Simulation summary

Ni4MnGe3 (I4/mmm), on the lattice of Ni4MnCu3 / GGA-PBEsol / electronic DOS in a window of about ±0.2 eV centered on the Fermi energy 0.844 states/eV per atom / spin polarisation near the Fermi level -26.87 % / maximum local spin moment 2.623 Bohr magnetons
K3TeF (Pm-3m), +2.4% biaxial strain in the (001) plane / HSE06@PBE / calculated Eg 3.1 eV
Pt3Mn (P4/mmm) / AM05 (remark: not the ground state) / net magnetic moment μ 0.0 Bohr magnetons per atom [measured: Pt3Mn (Cu3Au type, Pm-3m): saturation moment per atom = 1.03 μB (77 K)]
NiIr3Si8 (Pmmm) / MACE-MPA-0 (machine-learned potential) (remark: without LO-TO splitting) / highest phonon wavenumber at q = 0 (without LO–TO splitting) 363 cm^-1
TiZrHf2O8 (Cm), [001] axis strained uniaxially by +3% / PET-OMat-S (machine-learned potential) / volume per atom 14 Å³/atom
Zn3SnO4 (C2/m) / DFT-LDA / conduction-band effective mass 0.50 m0
Cu2Ni2Mn (I4/mmm) / PET-OMat-S (machine-learned potential) / c44 109.5 GPa / Voigt-Reuss-Hill Poisson ratio ν_VRH 0.295 / vL (polycrystal) 4.933 km/s / aggregate shear-wave velocity VS 2.662 km/s / Debye temperature derived from elastic moduli 390.4 K
TiSiC2 (R3m), [0001] axis strained uniaxially by +0.8% / r2SCAN+D3(BJ)-ATM / hole eff. mass (directional harmonic avg.) 1.376 m0 / strain-induced change in total energy 0.806 meV per atom / stress along the uniaxial loading direction (positive for tension) 2.783 GPa